{"formula": "monoclinic Ca₃Mg₂In₄", "sg": "No. 12", "xc": "r2SCAN", "C44 [GPa]": 26.4, "C55 [GPa]": 25.1, "C66 [GPa]": 36.4, "C15 [GPa]": -9.6, "C25 [GPa]": -2.0, "C35 [GPa]": -8.6}